{"formula": "WB2", "sg": "R-3m", "xc": "DFT (r2SCAN)", "enthalpy of formation [eV per atom]": -0.35}
{"formula": "Ti₇Mg₃NaSiO₁₆", "sg": "P1", "xc": "r2SCAN+U", "net magnetization [Bohr magnetons per atom]": 0.00}
{"formula": "Hf2N2Te", "sg": "P-3m1", "case": "(10-11) surface", "xc": "r2SCAN+rVV10", "work function [eV]": 4.43}
{"formula": "wurtzite-derived Mg₂PN₃", "case": "(100) surface plane", "xc": "RPBE", "DFT (RPBE) adsorption energy for H* [eV]": 0.57}
{"formula": "LaInSe2", "sg": "R-3m", "xc": "DFT (r2SCAN)", "enthalpy of formation [eV per atom]": -1.55}
{"formula": "intermetallic ReIr₂", "sg": "Pnma", "xc": "DFT (r2SCAN)", "volume [Å^3/atom]": 14.3}
{"formula": "intermetallic LaGa₆", "sg": "P4/nbm", "case": "treated as non-magnetic", "xc": "DFT (r2SCAN)", "volume [Å^3/atom]": 20.3}
{"formula": "Ga₂₄B₈N₃₁F", "sg": "P1", "xc": "hybrid DFT (HSE06)", "mass per unit volume [g/cm³]": 5.44}